r²SCAN+rVV10 gives Ge₄SeS₃ (space group Pm, monoclinic) (remark: doubtful: it includes the strain energy of another functional's geometry) an energy relative to the R3m order of -0.419 meV/atom.

r2SCAN meta-GGA gives Cd₃ZnS₃Se (space group Imm2, orthorhombic) an energy relative to the R3m order of 1.465 meV/atom.